When Al2Sn2O7 in C2/c is calculated with r2SCAN+rVV10, the magnetic moment per atom is 0.0 μB/atom.

When sinoite (N2OSi2) is calculated with r2SCAN+rVV10, the magnetic moment per atom is 0.0 μB/atom.

When monoclinic Ca3MoO6 in P21/c, #14 is calculated with r2SCANh, the magnetic moment per atom is 0.0 μB/atom.

We ran r2SCAN meta-GGA on monoclinic CGa2Ta4 in C2/m, #12 and found that its magnetic moment per atom is 0.0 μB/atom.

When C49 Ge2Hf is calculated with r2SCAN+rVV10, the magnetic moment per atom is 0.0 μB/atom.

We ran r2SCANh on orthorhombic AgScSe2 in P212121, #19 and found that its magnetic moment per atom is 0.0 μB/atom.

When orthorhombic Gd3O7Sb in Cmcm, #63 is calculated with r2SCAN meta-GGA (remark: the magnetic order is undecided), the magnetic moment per atom is 0.0 μB/atom.

When orthorhombic B2K3O6Sc in Pnnm, #58 is calculated with r2SCAN0, the magnetic moment per atom is 0.0 μB/atom.